Computed values

We ran DFT (LDA) on NiMnYGe2 [F222] (remark: doubtful: it includes the strain energy of another functional's geometry) and found that its energy of mixing ΔE_mix (reference states: YMn2Ge2 and YNi2Ge2, both in space group I4/mmm) is 57.38 meV/atom.